First-principles data

formula	space group	method	remark	result
ScAu7Zn5	Imm2	r²SCAN	-	worst-axis ρ0λ 16.5 ×10⁻¹⁶ Ω m²
PtSr	No. 63	r²SCAN	-	worst-axis ρ0λ 218 ×10⁻¹⁶ Ω m²
NbZrHf2N4	No. 10	r²SCAN	-	atomic volume 12 Å³ per atom
stage-2 lithiated graphite (LiC12)	-	r2SCAN+rVV10	metallic, and in good metals electrons carry most of the heat	B/G 1.45; longitudinal sound velocity 11.9 km s⁻¹; transverse sound velocity 7.14 km s⁻¹; average sound speed v_avg 7.90 km s⁻¹; Debye temperature θD 1154 K; minimal lattice thermal conductivity (k_min) 3.5 W/(m·K)